Task: estimate the r2SCAN result for Cu substituting for Zn in VIr2Zn in P4/mmm (1 in 8).
Answer: energy of substitution 0.80 eV

Q: What does OFR2 give for neutral v(V) (14-fold site) in V6Ge2P in P31m, trigonal (27-site supercell)?
A: The N(E) within ~0.4 eV of E_F is 0.785 states/eV per atom.

Task: estimate the r2SCAN-L result for Pt(Be) in orthorhombic BeSiN2 in Pna2_1, orthorhombic (1 in every 8 substituted).
Answer: net spin magnetisation per cell 2 μ_B and maximum local spin moment 1.055 μ_B

Q: What does SevenNet-l3i5 (machine-learned potential) give for neutral v(V) in intermetallic VAu3 in I4/mmm, tetragonal (32-atom cell, Au-rich growth conditions) (remark: doubtful: it relaxed to a cell whose proportions differ from the given one's by over 8%)?
A: The ΔE_f is 0.37 eV.

Q: What does PBEsol give for Ti6Nb3Fe2Co in Cmmm?
A: The theoretical density is 6.914 g/cm³, the ⟨d_NN⟩ is 2.610 Å, the unit cell dimension a is 4.207 Å, the b-axis lattice constant is 12.55 Å, the cell parameter along the c axis is 6.699 Å and the mean Co–neighbor distance (8 nearest neighbors) is 2.553 Å.

Task: estimate the PET-OMat-S (machine-learned potential) result for Ta4CrMo5C4N6 in P3m1, trigonal (closely spaced dopants) (remark: doubtful: the cells may differ in a second way, such as a distortion that only some of them made, so their differences needn't come from the stated change).
Answer: E_int of the pair (< 0 for attraction) -0.293 eV

Q: What does r2SCAN give for intermetallic Mg2NbIr in F-43m, cubic?
A: The unit cell dimension a is 6.398 Å, the theoretical density is 8.466 g/cm³, the ⟨d_NN⟩ is 2.770 Å and the minimum interatomic distance is 2.770 Å.

Q: What does PBEsol give for neutral v(O) (next to 2 Ti and 2 V) in vanadium hafnium titanium oxide V4HfTiO10 in Amm2, orthorhombic (48-site supercell, all Δμ = 0 relative to the elemental phases)?
A: The ΔE_f is 5.42 eV.

Task: estimate the r2SCAN result for intermetallic Sc5Ir4Pd(110) surface in P4/mmm, tetragonal (4.5-Å-thick slab) (remark: doubtful).
Answer: N(E) within ~0.2 eV of E_F 0.555 states/eV per atom

Task: estimate the SOGGA11 result for neutral V(Ca) in intermetallic Ca2MnPd9 in P4/mmm, tetragonal (24-site supercell, all Δμ = 0 relative to the elemental phases) (remark: doubtful: it includes the strain energy of another functional's geometry).
Answer: ΔE_f 2.81 eV

Q: What does PBEsol+DMFT give for Ni(Ge) (6-fold site) in orthorhombic CaGe2O5 (1 in every 8 substituted)?
A: The largest lasting magnetic moment of any d shell in the paramagnetic regime is 0.000 μ_B and the largest instantaneous d-shell magnetic moment is 1.174 μ_B.

Task: estimate the r2SCAN+rVV10 result for the (001) surface of CaPbO3 in Pnma (5.7 Å film).
Answer: E_vac − E_VBM 5.58 eV

Q: What does r2SCAN give for intermetallic CoNiCu3(110) surface in I4mm, tetragonal (7.0-Å-thick slab)?
A: The N(E) within ~0.2 eV of E_F is 0.625 states/eV per atom, the spin polarisation in the vicinity of the Fermi level is -57.51 % and the maximum local spin moment is 2.070 μ_B.

Q: What does r2SCAN give for intermetallic AuAl in Pnma, orthorhombic?
A: The unit cell dimension a is 6.176 Å, the b-axis lattice constant is 3.547 Å, the cell parameter along the c axis is 6.298 Å, the theoretical density is 10.78 g/cm³, the ⟨d_NN⟩ is 2.592 Å and the minimum interatomic distance is 2.592 Å.
As measured, AuAl (monoclinic B31, P21/m) has a density of 10.7 g/cm³.

Q: What does r2SCAN give for a neutral Au vacancy in YAuSi in P63mc (24-atom cell, from the pure elements)?
A: The ΔE_f is 2.08 eV.

Q: What does r2SCAN+SOC give for neutral Ga(Ti) in intermetallic TiIr2Ga in P4/mmm, tetragonal (32-site supercell)?
A: The N(E) within ~0.4 eV of E_F is 0.369 states/eV per atom.